Computed values

Pt(111) with adsorbed CH2CHO; rev-vdW-DF2; minimum adsorbate–surface C–Pt distance 2.05 Å; minimum adsorbate–surface O–Pt distance 2.18 Å; d_C–H of the adsorbed species 1.11 Å; C–C bond distance in the adsorbate 1.47 Å; d_C–O of the adsorbed species 1.24 Å